First-principles data

| Crystal | Theory | Remark | Energy of the doublet relative to the sextet [kJ/mol] |
|---|---|---|---|
| gaseous MnCp2 | r2SCAN-D4//PBE0-D3(BJ) | a ground state's spin is unsure | -23.6 |